CoB [I41/amd], +0.5% biaxial strain in the (001) plane / MACE-MPA-0 (machine-learned potential) / strain energy Es 0.525 meV/atom / mean biaxial stress (tension positive) 2.128 GPa
Br2 Cl2 Cs1 Lu1 [R3m, rhombohedral] / MACE-MPA-0 (machine-learned potential) / c11 -21.89 GPa / c12 68.16 GPa / c13 15.39 GPa / c33 31.53 GPa / c44 9.88 GPa
BTe [Fmm2], +3.38% shear strain between [010] and [100] / rev-vdW-DF2 / calculated Eg 1.22 eV
Co2 Ni1 Si3 Ti3 [P3m1, trigonal] / MACE-MPA-0 (machine-learned potential) / c44 48.84 GPa / Poisson's ratio from the Hill-averaged bulk and shear moduli 0.355 / isotropic aggregate VP 6.317 km/s / vt (polycrystal) 2.996 km/s / Debye temperature derived from elastic moduli 411.6 K